Computed values

Task: estimate the PBE0-D3(BJ)/SMD//B3LYP-D4 result for Si–H bond cleavage by aqueous HF in Si(OSiH3)(SiH3)2-H (a cluster model of the native oxide on Si) (3 extra explicit H2O, [etchant] = 1 M, associative pathway) (remark: this method missed its lab check).
Answer: ΔG of the reactant complex vs. separated reactants (25 °C) 29.7 kJ/mol, Gibbs energy change at 25 °C on going from the separated reactants to transition state 1 (Si-F formation accompanied by 2 H transfers) 54.6 kJ/mol, ΔG_IM relative to the sum of the isolated reactants (adduct intermediate, T = 25 °C) 45.1 kJ/mol, ΔG_TS2 (Si-H breaking + H transfer, T = 25 °C, relative to the free reactants) 67.4 kJ/mol and ΔG(separated reactants → product complex) at 25 °C -36.0 kJ/mol

Task: estimate the ωB97M-V/C-PCM//B3LYP-D4 result for the aqueous cleavage of the B-O bond of [B(OH)2F-OSiH3]⁻ (a cluster model of borosilicate glass) by water (helped by H3PO4) (1 M etchant, +3 explicit H2O, dissociative route) (remark: this method missed its lab check).
Answer: ΔG of the reactant complex vs. separated reactants (25 °C) -7.8 kJ/mol, Gibbs energy of the first transition state relative to the separated reactants (B-O breaks, 25 °C) 15.9 kJ/mol, G_rel of the intermediate (bond cleaved without replacement, T = 25 °C, isolated reactants as zero) -12.0 kJ/mol, Gibbs free energy of TS2 (B–O bond formation) relative to the separated reactants at 25 °C 15.1 kJ/mol and ΔG(separated reactants → product complex) at 25 °C 5.4 kJ/mol

Task: estimate the ωB97M-V/SMD//B3LYP-D4 result for the aqueous cleavage of the Ge-H bond of GeH(GeH3)2-H (a cluster model of germanium) by HF2⁻ (2 further explicit waters, etchant at 1 mol/L, direct path with no adduct) (remark: this method missed its lab check).
Answer: ΔG of the reactant complex vs. separated reactants (25 °C) 29.0 kJ/mol, transition-state Gibbs energy with respect to the separated reactants at 25 °C (Ge-F bond forming, Ge-H bond breaking, hydrogen transfer) 133.0 kJ/mol and ΔG(separated reactants → product complex) at 25 °C 16.0 kJ/mol

Task: estimate the ωB97M-V/SMD//B3LYP-D4 result for the aqueous cleavage of the In-O bond of In(OH)2(H2O)-OSn(OH)3 (a cluster model of an oxide of In, Ga, Zn or Sn, such as IGZO or ITO) by water (hydrolytic cleavage in neat water with 3 additional explicit waters) (remark: this method missed its lab check; includes the metal's uptake of water; the metal may hold too few waters; forms with a further bridge, which can be much lower, were left out).
Answer: ΔG of the reactant complex vs. separated reactants (25 °C) -80.7 kJ/mol, ΔG(separated reactants → TS) at 25 °C for In–O rupture -44.0 kJ/mol and ΔG(separated reactants → product complex) at 25 °C -45.6 kJ/mol